Calculated properties

[r2SCAN] Pd6MnZr in P4/mmm: net magnetization = 0.56 μB/atom
[SevenNet-0 (machine-learned potential)] Zr2Y2S7 in Fd-3m: longitudinal wave velocity of the polycrystalline aggregate = 5.432 km s⁻¹, transverse elastic wave velocity in the polycrystal = 2.575 km s⁻¹, θ_D from elastic constants = 301.1 K